{"compound": "NaLi3Po4Se4S4", "space_group": "No. 21", "method": "AM05", "remark": "doubtful: it includes the strain energy of another functional's geometry", "energy of mixing from NaPoSeS and LiPoSeS in the I-4m2 structure [meV/atom]": 0.481}